Simulation summary

| Compound | System | Functional | Remark | Result |
|---|---|---|---|---|
| V_O defect in the interface region of Al2O3 on Ge(001) | 0.4 Å into the amorphous Al2O3 from interface 1, the upper (001) face of Ge against Al2O3, total charge +1, reaction: H in the O vacancy → the vacancy + H on a nearby anion | r2SCAN + transition-state theory with a kT/h prefactor | one path at one site in one model; an end point may not be fully relaxed; may include a change elsewhere in the stack; not checked against measurements | decadic logarithm of the forward rate constant in 1/s, corrected for zero-point energy, at 125 °C -14.5; decadic logarithm of the forward rate constant in 1/s, corrected for zero-point energy, at 400 °C -3.1 |
| O vacancy near the interface of orthorhombic Hf0.5Zr0.5O2(100) on amorphous SiO2 | 1.8 Å into the amorphous SiO2 from interface 1, total charge 0, reaction: Si-Si + H2O → Si-OH + H-Si | HISS + transition-state theory with a kT/h prefactor | one path at one site in one model; not checked against measurements | decadic logarithm of the forward rate constant in 1/s, corrected for zero-point energy, at 125 °C -14.5; decadic logarithm of the forward rate constant in 1/s, corrected for zero-point energy, at 400 °C -3.1; log10(k_rev/s⁻¹) with zero-point energy correction at 125 °C -12.2; log10(k_rev/s⁻¹) with zero-point energy correction at 400 °C -1.7 |